## tetragonal MgCdSn2As4 [I-4]
hybrid DFT (HSE06) results
calculated least direct gap: 0.84 eV

## orthorhombic MnFe3O5 [Cmcm]
r2SCAN+U results
energy of formation: -1.69 eV/atom

## RbCr3S5 [C2/m]
DFT (r2SCAN) results
remark: the magnetic order is undecided
largest atomic moment: 2.77 μB
magnetisation: 0.00 T
lead of parallel spins over the best other order: -16 meV per magnetic atom

## Heusler alloy Ru2TiGe(1 1 0) slab
DFT (r2SCAN) results
work function: 4.36 eV

## monoclinic Mg2Ge2As3P(1 0 0) slab [C2]
DFT (r2SCAN) results
surface energy: 0.82 J/m2

## tetragonal CsLiCl2 [P4/nmm]
DFT (r2SCAN) results
energy of formation: -2.17 eV/atom

## monoclinic Sr8Fe3N8 [C2/m]
DFT (r2SCAN) results
remark: the magnetic order is undecided
net moment: 0.00 μB/atom

## SrBiO3 [P21/c]
G₀W₀@r2SCAN results
least direct gap by G0W0 from r2SCAN: 2.40 eV
excess of the least direct gap over the band gap by G0W0 from r2SCAN: 0.87 eV